DFT results

[LDA] ScGaAlN3 (P3m1): calculated smallest direct gap = 1.901 eV
[GGA-PBEsol] Si2GeSn (Pmm2) (remark: without LO-TO splitting): highest zone-center phonon = 446 cm-1
[r²SCAN] Ag3In3Bi2 (Pm), -1% biaxial strain in the (001) plane: volume = 24.8 Å³/atom
[GGA-PBEsol] F4LiV (No. 109), (100) in-plane biaxial strain of +2.4%: calculated band gap = 0.00 eV
[GW (G0W0 from PBE)] CsAu3PCl (P3m1): calculated smallest direct gap = 1.127 eV
[rVV10] 3R-MoTe2 (No. 160): lowest optical phonon at the zone centre (negative if imaginary) = 111.0 cm⁻¹
[GGA-PBE] LiReSbBi (I4/mmm): density of states within about 0.2 eV of the Fermi level = 0.708 states/eV per atom, spin polarisation near the Fermi level = 5.08 %, largest spin moment on one atom = 0.146 μB
[HSE06@PBE] MgO3Si (No. 8): calculated smallest direct gap = 3.611 eV [lab value: MgO3Si (enstatite, Pbca): band gap = 8.8 eV (300 K, normal-incidence specular reflectance)]
[GGA-PBE] Hf2Si2SeS (P4mm), +1.5% uniaxial strain along [001], other dimensions held: mean distance to the nearest neighbour = 2.645 Å, shortest distance from Se to its first shell of neighbours = 2.746 Å, longest distance from Se to its first shell of neighbours = 2.746 Å
[LDA] Bi2CoGeO6 (No. 146), (0001) in-plane biaxial strain of -1.5%: magnetic moment = 0.30 μB/atom
[GGA-PBEsol] HfNiSi4Ti2 (No. 6), under 5 GPa pressure: lattice constant a = 4.931 Å, lattice constant b = 3.752 Å, lattice constant c = 6.271 Å, density = 6.498 g/cm³, mean distance to the nearest neighbour = 2.407 Å, shortest distance from Ti to its first shell of neighbours = 2.556 Å
[SevenNet-0 (machine-learned potential)] Ag2GeS3 (No. 9): lowest optical phonon at the zone centre (negative if imaginary) = 28.30 cm⁻¹